Computed values

formula, space group, functional, volume [Å³ per atom]
ZnCs₂SiSe₄, #70, r²SCAN+rVV10, 32.7
VTlHCl₆, #1, r²SCAN+U+rVV10, 25.4